ωB97X-D3(BJ) run on gaseous TeH(SMe)⁻, doublet, anion of: hydrido(methanethiolato)tellurium finished: Te partial atomic charge (Hirshfeld) = -0.43 e, q_Hirshfeld(terminal H on central Te) = -0.04 e, Hirshfeld charge on the methanethiolato ligand = -0.53 e, unpaired spin population on tellurium from Hirshfeld analysis = 0.54, integrated spin density on the monoatomic H ligand of the central Te (Hirshfeld partitioning) = 0.01, Hirshfeld spin population on the methanethiolato ligand = 0.45
r²SCAN run on In2O3 with an amorphous structure, O atom (bonded to 4 In; 3.80 Å from the defect) (the higher in coupling of 2 such) at interstitial H (charge -1; as a hydroxyl; nearest metals In at 2.9 Å, In at 2.9 Å, In at 2.9 Å, In at 3.0 Å and In at 3.0 Å) (remark: such values missed their lab check; a learned potential made the glass; it may ionize in a larger cell; metals trap two of the electrons, and in HSE06 such forms are almost never as stable as charge +1; includes a lasting rearrangement of the glass) finished: ¹⁷O C_Q = 1.15 MHz, EFG asymmetry parameter η = 0.45
CCSD(T)//PBE0-D3(BJ) run on gas-phase reaction SiF(CH3)3 → SiF(CH2)(CH3)2 + H (remark: not checked against measurements) finished: molar reaction enthalpy at 298 K = 424.4 kJ mol⁻¹
ωB97M-V//ωB97X-D3(BJ) run on gas-phase dissociative electron attachment e⁻ + SbCl2(NHMe) → SbCl(NHMe) + Cl⁻ (remark: not checked against measurements) finished: thermochemical threshold at 0 K = -0.09 eV
r²SCAN run on HfO2 [Pca21], interstitial H next to interstitial H, charge 0, C1 symmetry, atom: the other of the defect's two H, with 1 H and 3 Hf as neighbours finished: on-site IFC along the stiffest principal axis (rest of the lattice fixed) = 35.5 eV/Å², middle eigenvalue of the on-site force-constant matrix with all other atoms held fixed = 4.73 eV/Å², minimum principal value of the onsite force-constant tensor Φii (all other atoms clamped) = 1.70 eV/Å², H − D isotopic difference in harmonic zero-point vibrational energy (ZPVE) = 78 meV
r²SCAN run on beta-silicon nitride, iridium atom occupying a silicon lattice site, ground-state configuration in each charge state (remark: the spin is unsure; not checked against measurements) finished: relaxation volume (charge state -1, electron reservoir at the VBM) = 9.1 Å3, relaxation volume in charge state -1 with the Fermi level at the conduction band minimum = 6.8 Å3
r²SCAN run on interstitial oxygen in amorphous indium zinc oxide (In:Zn = 1:1), at a site where it rests at charge 0 as a peroxide ion, with O bonded to Zn at 1.94 Å, In at 2.22 Å, Zn at 2.38 Å, and O bonded to Zn at 1.95 Å, In at 2.28 Å, Zn at 2.47 Å (remark: a learned potential made the glass; not checked against measurements, and a related check on crystals missed; a single hole may be bound too weakly; one site in one model) finished: effective electron–electron correlation energy U = -0.06 eV
ωB97X-D3(BJ) run on gaseous CFI2, name: fluorodiiodomethyl radical finished: C–F distance = 1.330 Å, distance from the carbon centre to a ligand iodine atom = 2.066 Å, angle F-C-I = 114 degrees, I–C–I angle = 119 degrees
RPBE on rescaled r2SCAN geometries run on aluminum (Al) [Fm-3m], Ta_Al-O_i pair, supercell size: 108 sites (remark: not checked against measurements; takes r2SCAN's k-mesh correction, which is too large for this functional; the interaction reaches far, so further shells and periodic images may matter) finished: maximum binding energy among the configurations examined (attraction positive) = 0.110 eV
ωB97M-V//ωB97X-D3(BJ) run on gaseous NbFCl, name: chlorofluoroniobium finished: Nb 5s contribution to the hole orbital after ionisation without geometry relaxation = 48 %, Nb 4d contribution to the hole orbital after ionisation without geometry relaxation = 42 %, fraction of the orbital vacated by vertical ionization not spanned by the occupied free-atom shells = 6 %, rms radius of the orbital vacated by ionization without geometry relaxation = 1.6 Å
r²SCAN run on amorphous 3:2:1 indium-gallium-zinc oxide, O atom (bonded to 1 In, 1 Ga and 1 Zn at 1.92 to 2.06 Å), defect-free, melt-quenched sample 2 (remark: such values missed their lab check; a learned potential made the glass) finished: ¹⁷O C_Q = 4.47 MHz, EFG asymmetry parameter η = 0.22
r2SCAN+rVV10//rev-vdW-DF2 run on ZrSi2 [Cmcm], (100) surface, axes: 3.7 × 14.8 × 3.7 Å (remark: not checked against measurements) finished: γ_surf = 2.16 J/m2
GGA-PBEsol run on perovskite (CaTiO3)_8 cell with La occupying 2 of the Ca positions and 1 more left vacant, lowest arrangement found, stress-free, space group Pmm2, pseudocubic axes a ≤ b ≤ c, single domain at 0 K and fixed strain (remark: the same calculation in r2SCAN+rVV10 missed its lab check; the perovskite cell's tilts and polarity may come from its cation order; the cell is polar, so this may be a frozen ferroelectric's response; r2SCAN+rVV10 overestimates undoped CaTiO3's permittivity) finished: ΔD/(ε0 ΔE) along a between E = ±1 MV/cm = 139, Pa(1 MV/cm) − Pa(0) = 12.20 μC/cm², stored energy density at 1 MV/cm along a = 5.32 J/cm³
optB88-vdW//rev-vdW-DF2 run on SiHI2 adsorbed on the Si-terminated (112) surface of tetragonal MoSi2 precovered with Si at 16.9 nm⁻², A = 1.24 nm² (remark: the same calculation in rev-vdW-DF2 missed its lab check on clean surfaces; the surface itself rearranges; the layer rearranges into a lower form than its reference; an adsorbed state may be short-lived; the layer has a lower arrangement that the search missed) finished: change in adsorption energy relative to the clean surface (positive = weaker binding) = -0.01 eV
HSE06 on r2SCAN geometries run on amorphous 1:3:6 indium-gallium-zinc oxide, Ga atom (neighbours O at 1.83, 1.90 and 1.90 Å; nearest metal Zn at 2.93 Å; 1.81 Å from the defect) with the most spin in its sphere at an O vacancy (charge +1; the missing O was bonded to 2 Ga and 1 Zn; nearest metals Ga at 1.8 Å, Zn at 2.2 Å, Ga at 2.3 Å, Zn at 3.1 Å and Ga at 3.1 Å) (remark: not checked against measurements; a learned potential made the glass; it may ionize in a larger cell; this method's Ga and In couplings were 30 to 70% too small in two measured radicals; the isotropic part lacks core polarization; this form is never the stable one in HSE06) finished: Ga-69 isotropic HFCC = 2781 MHz, ⁶⁹Ga principal hyperfine coupling (smallest in magnitude) = 2709 MHz, principal value of A(⁶⁹Ga) with the second-largest magnitude = 2710 MHz, largest-magnitude principal value of the ⁶⁹Ga hyperfine tensor = 2924 MHz
DD-r2SCAN run on β-gallium oxide, lithium atom occupying a gallium lattice site, Ga site in a shell of 6 O, mean radius 2.00 Å, charge states -1 and -2 with net moments of 1 μB and 0 μB respectively, the -1 state being metastable finished: ε(2−/1−) − Ev = 2.13 eV, Ec − ε(2−/1−) = 3.41 eV
ωB97M-V//ωB97X-D3(BJ) run on gaseous Ag(O2CH), name: (formato)silver finished: ground state multiplicity M = 1
PBEsol (partly with r2SCAN force constants) + T-matrix and Boltzmann transport run on indium gallium zinc oxide (ZnInGaO4) [R3m], sodium atom occupying an indium lattice site, ordered cell, defect charge -2, defect density 1e20 cm⁻³, relaxation time approximation at 300 K, scattering by free carriers not included (remark: the same calculation in r2SCAN missed its lab check on dopants that give free carriers; the defect's scattering is probably a little low; the change in the bonds probably reaches beyond the atoms calculated; the real, disordered material conducts heat much less well) finished: phonon frequency at 50% cumulative lattice thermal conductivity = 1.5 THz, MFP at the 50% point of the phonon thermal conductivity accumulation function = 200 nm
rev-vdW-DF2 run on adsorption system SiH3OC(CH3)(CHC(CH3)(O)) on molybdenum (110) (remark: this method missed its lab check; a lower, chelated state may have been missed; some starts fell apart, so it may be short-lived) finished: adsorption energy, with more negative values meaning stronger binding = -4.38 eV, formation energy relative to CH4(g), H2O(g), SiH4(g) and H2(g) = 0.76 eV
r²SCAN run on amorphous In-Ga-Zn oxide (In:Ga:Zn = 1:2:1), In atom (neighbours O at 2.06, 2.10, 2.11, 2.25 and 2.25 Å; nearest metal Zn at 3.14 Å), defect-free, quenched sample 3 (remark: not checked against measurements; a learned potential made the glass) finished: In 1s binding energy shift in the initial-state approximation, relative to the In mean in the pristine film = 0.02 eV
RPBE on rescaled rev-vdW-DF2 geometries run on C in place of one Sc atom in the top plane of the Sc-terminated ScSi(010) surface, axes c < a < b, C relaxes off the site (remark: the same calculation in rev-vdW-DF2 missed its lab check on pure metals) finished: ΔE for host + CH4(g) → host with C in place of one Sc + 2 H2(g) + Sc(s) = 4.77 eV
HSE06 ΔSCF on r2SCAN geometries run on zinc blende indium phosphide, silicon atom occupying a phosphorus lattice site, charge -1, atom: Si with 4 In at 2.53 Å, part of the defect (remark: such values missed their lab check; one k-point can split like atoms by about 0.3 eV; the frozen core may make Si's shifts 10 to 20% too large) finished: Si 2p BE shift referenced to the silicon-on-indium defect with charge +1 = -3.45 eV
HSE run on As dangling bond backed by one As atom, one Ga atom and one In atom near the Al2O3 interface with the As-terminated (001) face of In0.5Ga0.5As, In0.5Ga0.5As side of interface 2 with Al2O3 (lower In0.5Ga0.5As(001) face, As-terminated), distance 1.3 Å (remark: one site in one model) finished: net magnetic moment (spin only) in charge state 0 = 1 μB, length of the shortest bond formed by the As atom, with As, in the 0 charge state = 2.452 Å, IAO charge of the As atom, charge state 0 = 0.04 e, Hirshfeld spin population of the most spin-polarized atom, As, charge state 0 = 0.58 μB
ωB97X-D3(BJ) run on gaseous SnF2I⁺, singlet, cation of: difluoroiodotin finished: zero-point vibrational energy = 0.129 eV
r2SCAN ΔSCF on r2SCAN+rVV10 geometries run on pristine GaAs(110), surface Ga atom (bonded to 3 As, and to C of the adsorbate; 0.1 Å below the adsorbate-free surface's top heavy atom) beside reacted GaMe3 (split into C2H6Ga (on As) and CH3 (on Ga)), surface coverage 0.74 nm⁻² (remark: its lab check passed, but had no case like this; its calibration, in a metal, may not carry over; other products may be lower) finished: BE(Ga 2p3/2) relative to E_vac of the surface prior to adsorption (single-line experimental calibration) = 1121.42 eV
RPBE//rev-vdW-DF2 run on F-transfer step from adsorbed CF3 to the Rh(111) surface, CF3* → CF2* + F* finished: forward activation barrier from the adsorbed reactant = 0.45 eV
ωB97X-D3(BJ) run on gaseous OsO2Cl2⁻, doublet, anion of: dichlorodioxoosmium finished: zero-point vibrational energy = 0.205 eV, smallest harmonic wavenumber = 60 cm⁻¹, highest harmonic frequency ω_max = 1000 cm⁻¹
ωB97M-V//ωB97X-D3(BJ) run on gas-phase dipolar dissociation e⁻ + MoCl4(NH2) → MoCl4⁻ + NH2⁺ + e⁻ (remark: not checked against measurements) finished: thermochemical threshold at 0 K = 10.22 eV
ωB97X-D3(BJ) run on gaseous BOI⁻, doublet, anion of: iodooxoboron finished: harmonic normal-mode frequency no. 1 of 3 counted from the lowest = 146 cm⁻¹, harmonic normal-mode frequency no. 2 of 3 counted from the lowest = 385 cm⁻¹, harmonic normal-mode frequency no. 3 of 3 counted from the lowest = 1769 cm⁻¹
r2SCAN+rVV10 run on SiO2(101) (α-cristobalite, 4.9 NH2/nm²), reaction N-H* + AlCl3 → N-AlCl2* + HCl (first ligand exchange), surface supercell of 1.63 nm² (remark: the surface is metastable, as it has a lower form) finished: zero-point vibrational energy (ZPVE) correction to the barrier height, measured from the adsorbed state = -0.04 eV, difference in zero-point energy between the transition state and the separated reactants = 0.04 eV, zero-point vibrational contribution to ΔE_ads in the pre-reaction state = 0.08 eV, change in the reaction energy on including ZPE, for separated reactants going to separated products = -0.07 eV
HSE06 on r2SCAN+rVV10 geometries run on unsupported (01-12) slab of corundum-type α-Al2O3 (space group R-3c) containing 3 cation layers, indices defined for lattice constants 4.8, 4.8, 13.0 Å, nothing adsorbed (remark: not checked against measurements; the k-mesh can miss a band edge) finished: surface ionization potential on the side where the vacuum level lies higher = 8.51 eV, ionization energy of the surface with the lower vacuum level = 6.58 eV, EA (higher-vacuum-level surface) = 3.50 eV, electron affinity relative to the lower of the film's two vacuum levels = 1.58 eV, calculated bandgap (counting any surface states) = 5.01 eV
rev-vdW-DF2 on r2SCAN+rVV10 geometries run on amorphous-phase AlN, reaction Al-N + HCl → Al-Cl + H-N of one molecule with one Al-N bond, one representative scissile bond (1.9 Å), attacked Al centre bound to 4 N, leaving-group N bound to 4 Al at 112°, 116° and 121° to the scissile bond (remark: the same calculation in r2SCAN+rVV10 missed its lab check on reaction energies; a learned potential made the glass; other bonds change too; the search is unsure in glasses with a metal; the molecule falls apart with no barrier; the attacked bond doesn't fully break) finished: ΔE_rxn (vs. free molecule + empty glass, negative = favourable) = 2.59 eV